{"formula": "CH₃OH(a) → CH₃O(a) + H(a) on Ru(101̄5) precovered with 2.2 trimethylenemethane/nm²", "case": "1.35 nm² cell, tmm: trimethylenemethane", "xc": "rev-vdW-DF2", "remark": "this method missed its lab check on clean surfaces' barriers; the layer rearranges into a lower form than its reference; the layer has a lower arrangement that the search missed; counts from the reactant's rearranged layer; the top may be too high, as its layer is in a higher form than the reactant's; the search may have missed a lower arrangement of the layer", "forward activation barrier from the adsorbed reactant [eV]": 0.47, "activation energy of the reverse reaction from the separately adsorbed products [eV]": 1.36}
{"formula": "amorphous oxide with a metal composition of In:Ga:Zn = 2:1:3", "case": "In atom (neighbours O at 2.03, 2.10, 2.30 and 2.44 Å; nearest metal In at 2.99 Å; 1.72 Å from the defect) with the most spin in its sphere at an O vacancy with one H 2.1 Å away (charge 0; as H on metal; the missing O was bonded to 2 In, 1 Ga and 1 Zn; the metals nearest to the vacant site are In at 1.7 Å, In at 1.8 Å, Ga at 2.5 Å, Zn at 2.6 Å and Zn at 3.2 Å)", "xc": "LAK on r²SCAN geometries", "remark": "not checked against measurements; a learned potential made the glass; the isotropic part lacks core polarization; this form is never the stable one in HSE06", "a_iso(¹¹⁵In) [MHz]": 2171, "smallest-magnitude principal value of the ¹¹⁵In hyperfine tensor [MHz]": 2068, "A_mid(¹¹⁵In) (hyperfine principal value of intermediate magnitude) [MHz]": 2074, "¹¹⁵In hyperfine interaction along the principal axis of strongest coupling [MHz]": 2371}
{"formula": "a Si dangling bond (backed by three C) with added NH2 near the interface of nitrided SiO2 on the polar faces of 4H-SiC", "case": "0.7 Å into the 4H-SiC from interface 1, the Si face, (0001), of 4H-SiC against nitrided SiO2", "xc": "r2SCAN meta-GGA", "remark": "one site in one model; its depth differs with its charge; this method missed its lab check", "N-H bond length, charge state 0 [Å]": 1.010, "harmonic wavenumber of the N-H stretching vibration for charge state 0 [cm^-1]": 3571, "anharmonic N-H stretch wavenumber, charge state 0 [cm^-1]": 3426, "harmonic N–deuterium stretch wavenumber, q = 0 [cm^-1]": 2609, "anharmonic stretch wavenumber of the N-D bond, charge 0 [cm^-1]": 2532}
{"formula": "aluminium nitride (AlN)", "case": "complex formed by Sc at the Al position and a native N interstitial, charge +1, Cs symmetry, local vibrational mode: the only one, mainly a stretch of N-N", "xc": "HSE06 at r²SCAN's lattice", "harmonic wavenumber [cm^-1]": 1664}
{"formula": "[Ag(C₂H₃O₂)(H₂O)₂] = [Ag(C₂H₃O₂)(OH)]⁻ + H₂O + H⁺ in water", "case": "ligand, in any protonation state: acetate", "xc": "PBE0-D3(BJ)/SMD//B3LYP-D4 with no outer waters and a literature proton hydration energy", "remark": "the same calculation in ωB97M-V/SMD missed its lab check; the method's mean absolute error on like measurements is 4.1 log units", "acid ionization constant (pK_a) at 25 °C": 10.9}
{"formula": "Si on Ga's site near the interface of amorphous Al2O3 on amorphous InGaZnO4", "case": "0.3 Å into the amorphous InGaZnO4 from interface 2, at a site bonded to 5 O, Fermi level at the VBM of amorphous InGaZnO4, against Si and α-Ga", "xc": "HSE06 hybrid DFT", "remark": "one site in one model; not converged with the cell's size; a hybrid's energy for a metal is a doubtful reference; not checked against measurements", "formation energy (q = +2) [eV]": -5.71}
{"formula": "HCOOH(a) → HCOO(a) + H(a) on Rh(111) precovered with 1.3 hexafluoroacetylacetonato ligands/nm²", "case": "1.57 nm² cell, hfac: hexafluoroacetylacetonate", "xc": "harmonic transition-state theory on optB88-vdW//rev-vdW-DF2", "remark": "the same calculation in rev-vdW-DF2 missed its lab check on clean surfaces' barriers", "log10 of the forward rate coefficient in s⁻¹ at 200 °C": 9.5, "log10 of the forward rate coefficient in s⁻¹ at 300 °C": 10.1, "log10 of the forward rate coefficient in s⁻¹ at 400 °C": 10.6, "log10 of the reverse rate constant in s⁻¹ at 300 °C, per site at unit coverages": 5.0}
{"formula": "short-circuited Cu(001)/PbTiO₃(001)/Cu(001) capacitor with a tetragonal P4mm film", "case": "16 cation planes thick, ending in TiO2 below and PbO above, fcc Cu strained to fit the film, abrupt single-domain model, polarized toward the top interface, reached by spontaneous reversal from the opposite polarity", "xc": "r²SCAN+rVV10", "remark": "not checked against measurements; the electrode is strained by up to 8.7%", "through-thickness strain in the middle of the film relative to bulk strained to the same in-plane lattice [%]": -1.5}
{"formula": "initially bare (110)-oriented GaAs after a surface uptake of 8.9 × 10¹⁴ HCl/cm²", "case": "removal of one surface atom as AsCl3(g), 1.35 nm² cell", "xc": "r²SCAN+rVV10", "remark": "not checked against measurements; a rebuilt layer, which a real surface needn't reach; an upper bound", "energy cost of removal at the easiest site found, with any ligands abstracted from the surface [eV]": 5.70}
{"formula": "barium-doped HfO₂ in the polar Pca2_1 phase, Ba on 6.25% of cation sites with compensating V_O on 3.12% of O sites", "case": "(001) film at -2% biaxial strain, one quasi-random Hf30Ba2O62 cell, single domain, axis 1 the long one and 3 along the polarization as counted from fluorite", "xc": "r2SCAN meta-GGA", "remark": "not checked against measurements", "stiffness tensor element c11 [GPa]": 411, "stiffness tensor element c22 [GPa]": 346, "stiffness tensor element c33 [GPa]": 377, "stiffness tensor element c23 [GPa]": 130, "stiffness tensor element c13 [GPa]": 126, "stiffness tensor element c12 [GPa]": 168}
{"formula": "Ta(C₂H₅)F₄ + Zn(C₂H₅)₂ → Ta(C₂H₅)₂F₃ + Zn(C₂H₅)F (gas-phase ligand exchange)", "xc": "ωB97X-D3(BJ)", "Ta–F interatomic distance for the bond that reacts in the first reactant [Å]": 1.86, "Mayer bond order in reactant 1 of the Ta–F bond involved in the reaction": 1.05, "net charge on the Ta atom in reactant 1 by Hirshfeld partitioning [e]": 0.92, "length of the reacting Zn–C bond in the second reactant [Å]": 1.96, "Mayer bond order of the second reactant's reacting zinc–carbon bond": 0.97, "Hirshfeld charge of the zinc atom in the second reactant [e]": 0.48}
{"formula": "gallium(III) phosphide (GaP)", "case": "Nb at the Ga position, in its lowest form at each charge", "xc": "r2SCAN meta-GGA", "remark": "the spin is unsure; not checked against measurements", "(-/0) defect level above the top of the valence band [eV]": 1.80, "pressure coefficient of ε(0/-1) − EV [meV/GPa]": -9, "pressure coefficient of the depth of the (0/-1) charge transition level below the conduction band edge [meV/GPa]": -10}
{"formula": "amorphous oxide with a metal composition of In:Ga:Zn = 3:2:1", "case": "O atom (neighbours Ga at 1.81 Å (which has 4 O), Zn at 2.06 Å (5 O), In at 2.23 Å (6 O), In at 2.31 Å (6 O); 2.72 Å from the defect) at an O vacancy (charge +2; the missing O was bonded to 1 In, 2 Ga and 1 Zn; nearest metals Zn at 2.4 Å, Ga at 2.5 Å, In at 2.8 Å, Ga at 2.9 Å and Ga at 3.5 Å), 1 eV broadening, energy scale calibrated to ZnO's measured peak", "xc": "r²SCAN with half a core hole", "remark": "not checked against measurements; a learned potential made the glass", "O K-edge absorption cross section at the 1st of 3 peaks [Mb]": 1.19, "O K-edge absorption cross section at the 2nd of 3 peaks [Mb]": 1.00, "O K-edge XANES peak cross-section (peak 3 of 3) [Mb]": 0.76}
{"formula": "bare tetragonal SrTiO3(001), TiO2-ended", "case": "ordered monolayer of the amine C6H7N (R-NH2 → RNH2*, R = phenyl)", "xc": "BEEF-vdW on rev-vdW-DF2 geometries", "remark": "not checked against measurements; a small difference, which magnifies errors; at one density or more, not every molecule is bonded to the surface", "ΔE per added molecule (3.30 → 4.95 molecules/nm², ΔE < 0 favorable) [eV]": -0.4}
{"formula": "clean silicon (001) surface with a 2×1 reconstruction", "case": "reaction SnH4(g) → SnH3* + H* (dissociative adsorption) at the two atoms of one dimer (bare Si and bare Si), 2.36 nm² cell", "xc": "HSE06-D3(BJ)//r²SCAN+rVV10", "remark": "r2SCAN+rVV10 missed its lab check on barriers; a barrierless path may exist", "activation energy from the adsorbed state [eV]": 0.10, "overall reaction barrier, maximum energy rise from any state to a subsequent state [eV]": 0.10}
{"formula": "amorphous indium zinc oxide with an atomic In:Zn ratio of 1:5", "case": "O atom (bonded to 1 In and 3 Zn; 3.07 Å from the defect) at an O vacancy holding one H (charge +1; as H on metal; the missing O was bonded to 4 Zn; nearest metals Zn at 1.9 Å, Zn at 2.0 Å, Zn at 2.2 Å, Zn at 2.3 Å and Zn at 2.7 Å)", "xc": "LAK on r²SCAN geometries", "remark": "such values missed their lab check; a learned potential made the glass", "NQCC C_Q for ¹⁷O [MHz]": 1.07}